Simulation summary

DFT-PBEsol predicts that intermetallic CoCu$_{47}$Sn$_{16}$ (space group No. 8) has an E$_{form}$ of -0.01 eV/atom.